A neutral copper interstitial defect in Ga6AlPAs6 in R3m, #160 (cell size N_atoms = 42) was studied in r2SCAN+D3(BJ), where its calculated largest gap near E_F equals 0.892 eV and its calculated electronic gap between occupied and empty levels equals 0.000 eV. CuSO3 in C2/m, #12 was studied in HISS (remark: doubtful), where its calculated largest gap near E_F equals 3.656 eV.